crystal	symmetry	system	method	density of states within about 0.4 eV of the Fermi level [states/eV per atom]
tetragonal BaGaSbF	No. 129	-	r2SCAN+D3(BJ)-ATM	0.172
B2 NiAl	Pm-3m	Mn substituting for Ni, 1 in 16	DFT-r2SCAN	0.482